Simulation summary

With r²SCAN, we obtain for CsAuSe2O8 (C2/m) a volume of 17.1 Å³/atom.